With PBEsol, we obtain for orthorhombic Sc2Cu2Al2InSn in Cmmm (+2.25% biaxial strain in the (100) plane) a density of states within about 0.2 eV of the Fermi level of 0.448 states/eV per atom and a mean in-plane stress, positive in tension of 3.213 GPa.